Simulation summary

When O substituting for N in a stack of amorphous HfO₂ sandwiched between TiN(001) electrodes (in the electrode's outer plane at interface 1, at a site bonded to 5 Ti, 8.6×10¹³ per cm²) is calculated with LAK (remark: one site in one model; only its sign was checked against measurements), the ΔSBH for electrons (positive = increase in effective work function) is -0.04 eV. We ran r²SCAN+rVV10//rev-vdW-DF2 on the reaction N2H4* → 2 NH2* on Rh(111) precovered with 4.0 NH per nm² (1.01 nm² cell) (remark: the same calculation in rev-vdW-DF2 missed its lab check on clean surfaces' barriers; any barrier to entering the layer is left out; the slab's lower magnetic state isn't used) and found that its transition-state energy relative to the gas-phase reactant is -0.91 eV. We ran r²SCAN+rVV10//rev-vdW-DF2 on Br₂V (C2/m) (remark: not checked against measurements; open d shells are described poorly without a U) and found that its formation enthalpy (from solid V and Br₂ gas) is -1.50 eV/atom. When an In atom (bonded to 5 O; 3.46 Å from the defect) at interstitial H (charge +1; as a hydroxyl; nearest metals Zn at 2.6 Å, Zn at 2.6 Å, Zn at 2.7 Å, In at 2.9 Å and Ga at 3.1 Å) in amorphous phase of InGaZnO₄ (270 K/ps quench) is calculated with LAK on r²SCAN geometries (remark: such values missed their lab check, which had only other elements; a learned potential made the glass), the ¹¹⁵In quadrupolar coupling constant C_Q is 233 MHz.